Computed values

bare α-Al2O3(1-102) slab, ordered monolayer of the sulfonic acid C18H38O3S (R-SO3H → RSO3* + H*, R = octadecyl, H* on a surface anion), 2.74 molecules/nm², 2 per cell | rev-vdW-DF2 (remark: this kind of calculation missed its lab check; such tilts were far too large) | mean tilt of the tails from the surface normal: 61 degrees
clean MgO(100) surface, ordered monolayer of the sulfonic acid C8H18O3S (R-SO3H → RSO3* + H*, R = octyl, H* on a surface anion), 3.25 molecules/nm², 2 per cell | rev-vdW-DF2 (remark: this kind of calculation missed its lab check; such tilts were far too large) | mean tilt of the tails from the surface normal: 52 degrees
bare Ru(0001) surface, ordered monolayer of the sulfonic acid C6H6O3S (R-SO3H → RSO3* + ½ H2, R = phenyl), 4.54 molecules/nm², 2 per cell | rev-vdW-DF2 (remark: this kind of calculation missed its lab check; such tilts were far too large) | mean tilt of the tails from the surface normal: 2 degrees
clean β-Ga2O3(010), ordered monolayer of the sulfonic acid C12H26O3S (R-SO3H → RSO3* + H*, R = dodecyl, H* on a surface anion), 4.37 molecules/nm², 3 per cell | rev-vdW-DF2 (remark: this kind of calculation missed its lab check; such tilts were far too large) | mean tilt of the tails from the surface normal: 36.3 degrees
Si(110):H (1 H per topmost Si), ordered monolayer of the alkene C12H7F17 (Si-H* + R-CH=CH2 → Si-CH2CH2R*, R = 1H,1H,2H,2H-perfluorodecyl), 3.19 molecules/nm², 2 per cell | rev-vdW-DF2 (remark: this kind of calculation missed its lab check; such tilts were far too large) | mean tilt of the tails from the surface normal: 36.5 degrees
clean GaN(10-10) surface, ordered monolayer of the amine C12H27N (R-NH2 → RNH2*, R = dodecyl), 2.43 molecules/nm², 2 per cell | rev-vdW-DF2 (remark: this kind of calculation missed its lab check; such tilts were far too large; protons moved, so the layer isn't quite the equation's product) | mean tilt of the tails from the surface normal: 66.5 degrees
bare hexagonal La2O3(0001), ordered monolayer of the sulfonic acid C8H18O3S (R-SO3H → RSO3* + H*, R = octyl, H* on a surface anion), 2.99 molecules per nm², 2 per cell | rev-vdW-DF2 (remark: this kind of calculation missed its lab check; such tilts were far too large; includes a rearrangement of the surface) | mean tilt of the tails from the surface normal: 58.5 degrees
bare monoclinic ZrO2(001) substrate, ordered monolayer of the sulfonic acid C12H26O3S (R-SO3H → RSO3* + H*, R = dodecyl, H* on a surface anion), 2.48 molecules/nm², 2 per cell | rev-vdW-DF2 (remark: this kind of calculation missed its lab check; such tilts were far too large; includes a rearrangement of the surface) | mean tilt of the tails from the surface normal: 62.5 degrees